DFT results

GGA-PBEsol run on IrSn2 (space group Fm-3m) finished: density of states within about 0.4 eV of the Fermi level = 0.441 states/eV per atom
PET-MAD-S 1.6 (machine-learned potential) run on BaMg4Pd (space group Pmma), neutral Mg-on-Pd antisite, 24-atom cell, from the pure elements finished: formation energy = 2.1 eV
HISS run on KNaLiNiO2 (space group I-4m2) (remark: doubtful) finished: calculated band gap = 3.9 eV
MACE-MPA-0 (machine-learned potential) run on Ag2SiSeTe2(010) slab (space group Cmc21), 7.4 Å film finished: surface energy = 0.1 J/m2
HSE run on SrZnCl4 (space group I41/a) finished: calculated band gap = 5.9 eV
GGA-PBEsol run on FeCo2Pd2Pt (space group Cm) finished: magnetic moment = 1.2 μB/atom
GGA-PBEsol run on Sr2Ag3ZnAl4 (space group P-4m2), Pb_Al (site 1 of 3), 12.5% Pb finished: density of states within about 0.4 eV of the Fermi level = 0.459 states/eV per atom
r²SCAN run on Ba2Ca2SbBiS (space group I4mm), N_S, 1 in 5 (remark: doubtful) finished: substitution energy = 2.3 eV
r²SCAN run on Au2CuIn2Sn (space group P-4m2), Cd_In (4-fold site), 1 in 8 finished: substitution energy = 0.3 eV
r²SCAN+rVV10 run on CrSnO4(100) slab (space group I-4m2), 7.6 Å film (remark: doubtful: it includes the strain energy of another functional's geometry) finished: surface energy = 1.1 J/m2
r²SCAN run on YScAsTe (space group Cm) finished: formation energy = -1.6 eV/atom
r²SCAN run on cinnabar mercury telluride, Ge_Te, 8.33% Ge finished: calculated widest gap near the Fermi level = 0.398 eV, calculated gap between filled and empty levels = 0.310 eV [experimental value: undoped HgTe (phase not stated): band gap = 0.0 eV (zero-gap material)]
PBEsol+DMFT run on La2Co4Ge3P (space group P4mm), Y_La (next to 8 Co, 6 Ge, 4 La and 4 P), 1 in 6 finished: largest lasting moment of a d shell in the paramagnet = 0.403 μB, largest instantaneous moment of a d shell = 1.435 μB
MS-PBEl run on In3AlP4(11-20) slab (space group R-3m), 9.5 Å film finished: density of states within about 0.2 eV of the Fermi level = 0.268 states/eV per atom
r²SCAN+SOC run on CsCl-type CaPd (space group Pm-3m), neutral N interstitial, 32-atom cell finished: density of states within about 0.4 eV of the Fermi level = 0.338 states/eV per atom
HISS run on TiCo(100) slab (space group Pnma), 13.0 Å film finished: work function = 3.5 eV